Computed values

| Compound | Method | Shear elastic modulus [GPa] | Young's modulus E [GPa] |
|---|---|---|---|
| gamma-indium(II) selenide | r²SCAN+rVV10 | 16 | 40 |